Compound & Symmetry & Case & Method & Remark & Defect formation energy [eV] \\
\hline
Yb5Sn3 & I4/mcm & neutral Sn vacancy (10-fold site), 32-atom cell, Sn-rich & HSE06 hybrid DFT & doubtful: it includes the strain energy of another functional's geometry & 2.27 \\
rhombohedral AsLaSSr & R3m, rhombohedral & neutral sulfur self-interstitial (S$_{\mathrm{i}}$), 28-atom cell, from the pure elements & r2SCAN meta-GGA & - & 0.52 \\
orthorhombic Al$_{3}$Zn$_{3}$Zr$_{2}$ & Pmmm, orthorhombic & neutral zirconium-on-zinc antisite defect (Zr$_{\mathrm{Zn}}$) (next to 4 Al, 4 Zn and 4 Zr), 32-atom cell, from the pure elements & HSE06 hybrid DFT & doubtful: it includes the strain energy of another functional's geometry & 1.55 \\
BaPd2Ge & P63/mmc & neutral Ge vacancy, 32-atom cell, from the pure elements & HSE06 hybrid DFT & doubtful: it includes the strain energy of another functional's geometry & 2.30 \\
tetragonal Al$_{2}$FeMnRh$_{2}$Ti$_{2}$ & P$\bar{4}$m2, tetragonal & neutral aluminum vacancy (V$_{\mathrm{Al}}$), 32-atom cell, from the pure elements & SevenNet-0 (machine-learned potential) & - & 2.82 \\
epsilon carbide (CFe$_{3}$) & - & neutral oxygen interstitial (O$_{\mathrm{i}}$), 24-atom cell, from the pure elements & DFT (PBEsol) & - & -0.69 \\
orthorhombic La$_{4}$SSbSe$_{2}$ & Imma, orthorhombic & neutral lanthanum vacancy (V$_{\mathrm{La}}$) (next to 2 S, 1 Sb and 3 Se), 32-atom cell, from the pure elements & r2SCAN meta-GGA & - & 2.49 \\
La6SiGe2Se3 & C2/m & neutral Si-on-Ge antisite, 36-atom cell, from the pure elements & r2SCAN meta-GGA & - & 0.52 \\